Relaxed structures from a DFT study of the reaction OMe* → O* + CH3* (ligand's decomposition on a metal; following MeOH → OMe* + H) on bare Ir(111)

They can include metastable forms and reference structures, such as a clean host or a free molecule. Learned potentials proposed many of the starting structures, and made any amorphous part.

A slab (CH3Ir64O), relaxed in r2SCAN+rVV10 with the first 32 atoms held:
69
Lattice="10.8437 0 0 -5.4218 9.3909 0 0 0 22.5" pbc="T T F"
Ir 0 1.565 6
Ir 2.711 1.565 6
Ir 5.422 1.565 6
Ir 8.133 1.565 6
Ir -1.356 3.913 6
Ir 1.356 3.913 6
Ir 4.066 3.913 6
Ir 6.777 3.913 6
Ir -2.711 6.261 6
Ir 0 6.261 6
Ir 2.711 6.261 6
Ir 5.422 6.261 6
Ir -4.066 8.608 6
Ir -1.356 8.608 6
Ir 1.356 8.608 6
Ir 4.066 8.608 6
Ir 1.356 0.783 8.214
Ir 4.066 0.783 8.214
Ir 6.777 0.783 8.214
Ir 9.488 0.783 8.214
Ir 0 3.13 8.214
Ir 2.711 3.13 8.214
Ir 5.422 3.13 8.214
Ir 8.133 3.13 8.214
Ir -1.356 5.478 8.214
Ir 1.356 5.478 8.214
Ir 4.066 5.478 8.214
Ir 6.777 5.478 8.214
Ir -2.711 7.826 8.214
Ir 0 7.826 8.214
Ir 2.711 7.826 8.214
Ir 5.422 7.826 8.214
Ir -0.003 0.022 10.407
Ir 4.062 2.349 10.388
Ir 6.777 2.349 10.39
Ir -1.355 2.353 10.383
Ir 1.351 2.352 10.383
Ir -2.693 4.69 10.408
Ir -0.002 4.706 10.404
Ir 2.687 4.691 10.408
Ir 5.42 4.7 10.387
Ir -4.064 7.043 10.391
Ir -1.346 7.038 10.407
Ir 1.343 7.039 10.405
Ir 4.06 7.043 10.391
Ir -2.71 9.389 10.392
Ir -0.003 9.386 10.385
Ir 2.706 9.389 10.392
Ir 0 1.53 12.641
Ir 2.754 1.539 12.568
Ir 8.091 1.54 12.568
Ir 5.422 1.572 12.568
Ir -1.386 3.917 12.629
Ir 1.39 3.92 12.632
Ir 4.064 3.912 12.561
Ir 6.781 3.913 12.562
Ir -2.724 6.251 12.56
Ir 2.723 6.251 12.561
Ir 5.423 6.261 12.567
Ir -4.071 8.613 12.564
Ir -1.362 8.618 12.562
Ir 1.364 8.619 12.562
Ir 4.072 8.613 12.564
Ir 0.001 6.306 12.689
O 0.002 3.124 13.901
C 0 6.309 14.796
H 0.015 5.278 15.15
H -0.897 6.812 15.158
H 0.882 6.839 15.159

A slab (CH3Ir64O), relaxed in r2SCAN+rVV10 with the first 32 atoms held:
69
Lattice="10.8437 0 0 -5.4218 9.3909 0 0 0 22.5" pbc="T T F"
Ir 0 1.565 6
Ir 2.711 1.565 6
Ir 5.422 1.565 6
Ir 8.133 1.565 6
Ir -1.356 3.913 6
Ir 1.356 3.913 6
Ir 4.066 3.913 6
Ir 6.777 3.913 6
Ir -2.711 6.261 6
Ir 0 6.261 6
Ir 2.711 6.261 6
Ir 5.422 6.261 6
Ir -4.066 8.608 6
Ir -1.356 8.608 6
Ir 1.356 8.608 6
Ir 4.066 8.608 6
Ir 1.356 0.783 8.214
Ir 4.066 0.783 8.214
Ir 6.777 0.783 8.214
Ir 9.488 0.783 8.214
Ir 0 3.13 8.214
Ir 2.711 3.13 8.214
Ir 5.422 3.13 8.214
Ir 8.133 3.13 8.214
Ir -1.356 5.478 8.214
Ir 1.356 5.478 8.214
Ir 4.066 5.478 8.214
Ir 6.777 5.478 8.214
Ir -2.711 7.826 8.214
Ir 0 7.826 8.214
Ir 2.711 7.826 8.214
Ir 5.422 7.826 8.214
Ir -0.003 0.022 10.407
Ir 4.062 2.349 10.388
Ir 6.777 2.349 10.39
Ir -1.355 2.353 10.384
Ir 1.351 2.351 10.383
Ir -2.693 4.69 10.408
Ir -0.003 4.706 10.404
Ir 2.688 4.691 10.408
Ir 5.419 4.7 10.387
Ir -4.064 7.043 10.391
Ir -1.346 7.038 10.407
Ir 1.343 7.039 10.405
Ir 4.06 7.043 10.391
Ir -2.71 9.388 10.392
Ir -0.003 9.386 10.385
Ir 2.705 9.389 10.392
Ir 0 1.53 12.642
Ir 2.754 1.538 12.568
Ir 8.091 1.54 12.568
Ir 5.422 1.573 12.567
Ir -1.385 3.918 12.63
Ir 1.391 3.918 12.629
Ir 4.064 3.911 12.561
Ir 6.782 3.913 12.562
Ir -2.725 6.251 12.559
Ir 2.72 6.251 12.562
Ir 5.421 6.261 12.567
Ir -4.071 8.612 12.564
Ir -1.361 8.617 12.562
Ir 1.364 8.618 12.562
Ir 4.072 8.613 12.565
Ir 0 6.306 12.692
O 0.003 3.125 13.901
C -0.024 6.302 14.798
H -1.054 6.378 15.149
H 0.413 5.368 15.153
H 0.55 7.149 15.174

A slab (CH3Ir64O), relaxed in r2SCAN+rVV10 with the first 32 atoms held:
69
Lattice="10.8437 0 0 -5.4218 9.3909 0 0 0 22.5" pbc="T T F"
Ir 0 1.565 6
Ir 2.711 1.565 6
Ir 5.422 1.565 6
Ir 8.133 1.565 6
Ir -1.356 3.913 6
Ir 1.356 3.913 6
Ir 4.066 3.913 6
Ir 6.777 3.913 6
Ir -2.711 6.261 6
Ir 0 6.261 6
Ir 2.711 6.261 6
Ir 5.422 6.261 6
Ir -4.066 8.608 6
Ir -1.356 8.608 6
Ir 1.356 8.608 6
Ir 4.066 8.608 6
Ir 1.356 0.783 8.214
Ir 4.066 0.783 8.214
Ir 6.777 0.783 8.214
Ir 9.488 0.783 8.214
Ir 0 3.13 8.214
Ir 2.711 3.13 8.214
Ir 5.422 3.13 8.214
Ir 8.133 3.13 8.214
Ir -1.356 5.478 8.214
Ir 1.356 5.478 8.214
Ir 4.066 5.478 8.214
Ir 6.777 5.478 8.214
Ir -2.711 7.826 8.214
Ir 0 7.826 8.214
Ir 2.711 7.826 8.214
Ir 5.422 7.826 8.214
Ir 0.003 0.022 10.404
Ir 2.712 0.008 10.389
Ir 5.422 0.003 10.382
Ir 8.133 0.005 10.388
Ir -1.351 2.353 10.38
Ir 1.348 2.358 10.405
Ir 4.06 2.355 10.387
Ir 6.78 2.35 10.389
Ir -2.693 4.691 10.404
Ir 0.004 4.686 10.405
Ir 2.685 4.683 10.427
Ir 5.42 4.701 10.389
Ir -4.063 7.048 10.385
Ir -1.35 7.041 10.39
Ir 1.356 7.038 10.388
Ir 4.068 7.042 10.389
Ir 0.005 1.518 12.633
Ir 2.769 1.544 12.566
Ir 8.091 1.54 12.564
Ir 5.428 1.572 12.565
Ir -1.394 3.939 12.631
Ir 4.101 3.911 12.557
Ir 6.802 3.922 12.562
Ir -2.698 6.255 12.56
Ir 0.01 6.319 12.564
Ir 2.729 6.291 12.558
Ir 5.44 6.269 12.565
Ir -4.063 8.622 12.561
Ir -1.352 8.61 12.568
Ir 1.365 8.609 12.565
Ir 4.086 8.625 12.563
Ir 1.459 3.973 12.864
O -0.095 3.073 13.885
C 1.975 4.304 14.886
H 2.898 4.864 15.032
H 2.065 3.315 15.336
H 1.137 4.848 15.324
